* YSc2Pd3 (No. 123): r2SCAN, with independent particles extinction coefficient k of the film at 193 nm 2.32, n (film, λ = 193 nm) 1.40, film thickness required to reach an optical density of 3 at 193 nm 47 nm
* BaLa2O4 (No. 227): HSE total magnetic moment per atom 0.00 μB per atom